DFT results

## ordered K0.5Li0.5CuBr2 (No. 23)
PBEsol+D3(BJ) results
calculated widest DOS gap near the Fermi level EF: 1.943 eV
calculated ε(lowest unoccupied) − ε(highest occupied): 1.943 eV

## SnGe5Te6 (No. 6)
DFT-HSE06 results
calculated widest DOS gap near the Fermi level EF: 0.777 eV
calculated ε(lowest unoccupied) − ε(highest occupied): 0.777 eV

## Ag3PSe4 (Pmn21)
DFT-HSE06 results
calculated widest DOS gap near the Fermi level EF: 1.411 eV
calculated ε(lowest unoccupied) − ε(highest occupied): 1.411 eV

## InMnAgTe3 (No. 1), neutral vacant Ag site (Va_Ag), 36-atom host supercell
DFT-HSE06 results
calculated widest DOS gap near the Fermi level EF: 1.304 eV
calculated ε(lowest unoccupied) − ε(highest occupied): 0.000 eV